- (111)-oriented silicon with hydrogen surface termination outside the reaction site, band of the Ge-Cl stretch of Cl bonded to Ge (one mode per cell) at the reacting site before the step Cl* + H* → HCl(g) (at two neighbouring top atoms (Ge-Cl and Ge-H)), slab model with a cell area of 1.2 nm²: rev-vdW-DF2 harmonic vibrational wavenumber ν̃ 358 cm^-1
- amorphous InGaZnO$_4$ with a surface OH density of 6.9 nm⁻², band of the O-H stretch of hydrogen-bonded OH bonded to Ga and In (one mode per cell) at the reacting site before the step O-ZrCl3* + H2O → O-ZrCl2(OH)* + HCl (earlier: ZrCl4 binds at O-H and loses Cl as HCl), slab model with a cell area of 1.2 nm²: rev-vdW-DF2 (remark: such values missed their lab check in r2SCAN+rVV10; one small patch, and a learned potential made the glass; other bonds also changed, which the equation doesn't show) harmonic vibrational wavenumber ν̃ 3210 cm^-1
- hydroxylated (101) face of α-cristobalite SiO$_2$ with 4.9 OH nm⁻² present as single silanols, band of the O-H stretch of OH bonded to Si (the lower in wavenumber of 2 such; one mode per cell) at the reacting site after the step O-SiMe3* + Al2Me6 → O-Al2Me5* + SiMe4 (earlier: SiMe3(NMe2) binds at O-H and loses NMe2 as HNMe2), slab model with a cell area of 1.6 nm²: PBEsol (remark: such values missed their lab check in r2SCAN+rVV10; the product may have lower forms) harmonic vibrational wavenumber ν̃ 3676 cm^-1
- hydroxylated ($\bar{1}$11) surface of monoclinic HfO$_2$ with 2.3 terminal OH/nm² and 2.3 bridging OH/nm², band of the bend of CH bonded to two C and Hf (mixed with the C-C stretch of CH bonded to two C and Hf; the 3rd highest in wavenumber of 6 such; 4 modes per cell) at the reacting site after the step O-H* + HfCp2Cl2 → O-Hf(C5H5)2Cl* + HCl, slab model with a cell area of 1.3 nm²: rev-vdW-DF2 (remark: such values missed their lab check in r2SCAN+rVV10; the product may have lower forms) intensity-weighted mean harmonic frequency 1063 cm^-1
- bare Mo(110), band of the symmetric stretch of H bonded to Mo and Si (mixed with the antisymmetric stretch of H bonded to Mo and Si; 2 modes per cell) at the reacting site after the step SiH3(NiPr2) → SiH3* + NiPr2*, 1.1 nm² cell: r2SCAN+rVV10 (remark: such values missed their lab check in r2SCAN+rVV10; the product may have lower forms) intensity-weighted mean harmonic frequency 1530 cm^-1, harmonic frequency with H replaced by D 1088 cm^-1
- β-Si$_3$N$_4$(10$\bar{1}$0) (NH$_2$: 4.5 nm⁻², NH: 4.5 nm⁻²), band of the symmetric N-H stretch of hydrogen-bonded NH2 bonded to Si (2 modes per cell) at the reacting site before the step N-H* + SiMe3(NMe2) → N-SiMe3* + HNMe2, slab model with a cell area of 1.3 nm²: r2SCAN+rVV10 (remark: such values missed their lab check in r2SCAN+rVV10) intensity-weighted mean harmonic frequency 3424 cm^-1, harmonic frequency with H replaced by D 2480 cm^-1
- bare AlN(10-10), band of the antisymmetric Al-N stretch of N bonded to three Al and Hf (the 2nd highest in wavenumber of 3 such; one mode per cell) at the reacting site after the step Hf(NMe2)4 → Hf(NMe2)3* + NMe2*, 0.9 nm² cell: r2SCAN+rVV10 (remark: the product may have lower forms) harmonic vibrational wavenumber ν̃ 721 cm^-1, harmonic frequency with H replaced by D 720 cm^-1
- bixbyite In2O3 (space group Ia-3), N on O's site next to Zn on In's site, charge +3, C1 symmetry, local vibrational mode: the 2nd highest of 3, an asymmetric O-N-O stretch: r2SCAN (remark: its lab check passed, but had no case like this) ω$_{harm}$ 946 cm^-1, harmonic LVM frequency (defect nitrogen as ¹⁵N instead of ¹⁴N) 926 cm^-1
- 3C-SiC, C$_\text{Si}$-N$_\text{C}$ pair, 3C polytype, charge 0, C3v symmetry, local vibrational mode: the only one, mostly of atoms other than the defect's C and N, 2-fold degenerate, in a phonon gap: RPBE at r2SCAN's lattice (remark: its lab check passed, but had no case like this) ω$_{harm}$ 707 cm^-1
- monoclinic ZrO$_2$, Si$_\text{Zr}$-Sr$_\text{Zr}$ pair, charge -2, C1 symmetry, local vibrational mode: the 3rd highest of 3, mainly a stretch of O-Si: PBEsol at r2SCAN's lattice (remark: its lab check passed, but had no case like this; the structure may be metastable in r2SCAN) ω$_{harm}$ 835 cm^-1
- hexagonal La$_2$O$_3$ (space group P$\bar{3}$m1, #164), Al$_\text{La}$-H$_\text{i}$ pair, charge -1, Cs symmetry, local vibrational mode: the 4th highest of 7, mainly a stretch of O-Al: r2SCAN (remark: its lab check passed, but had no case like this) ω$_{harm}$ 690 cm^-1, harmonic vibrational frequency with ¹⁸O substituted for ¹⁶O at an O site 1.78 Å from the defect Al atom 678 cm^-1
- bare Ru(0001), band of the antisymmetric deformation of CH3 bonded to N (mixed with the umbrella of CH3 bonded to N; the higher in wavenumber of 2 such; 15 modes per cell) at the reacting site after the step Ti(NMe2)4 → Ti(NMe2)3* + NMe2*, 1.0 nm² cell: rev-vdW-DF2 (remark: such values missed their lab check in r2SCAN+rVV10; the product may have lower forms) intensity-weighted mean harmonic frequency 1431 cm^-1